Within DFT (r2SCAN), tetragonal Np3ThO4Se4 (I4mm) (remark: doubtful) is found to have a near-Fermi-level density of states (DOS, window half-width ≈ 0.4 eV) of 0.640 states/eV per atom and a spin polarisation of the electronic states near the Fermi level of 94.79 %. TaIr2 (I41/amd) was studied in DFT-PBEsol, where its computed VBM–CBM gap equals 0.00 eV. The (010) surface of rhombohedral ordered AlAs0.5Sb0.5 (R-3m) (5.7 Å thick film) was studied in optB88-vdW (remark: doubtful: it includes the strain energy of another functional's geometry), where its surface formation energy equals 0.85 J/m². triclinic SnFrTe3 (P-1) was studied in DFT (r2SCAN) (remark: doubtful), where its hole effective mass (harmonic mean over directions) equals 1.112 m0. Within BLYP, trigonal Al8Ti15NaN8 (P3m1) is found to have a near-Fermi-level density of states (DOS, window half-width ≈ 0.4 eV) of 0.456 states/eV per atom. Within MS-PBEl, the (100) surface of Al5AsSb4 (Imm2) (6.4 Å film) is found to have a valence band maximum below the vacuum level of 5.12 eV. Cs2PdTeO6 (P-3m1) was studied in DFT-PBEsol, where its electron effective mass m* equals 4.33 m0. tetragonal CoRuCaAs2 (I-4m2) was studied in MACE-MPA-0 (machine-learned potential), where its lowest ω_opt(Γ) (< 0 if imaginary) equals 116.6 cm-1.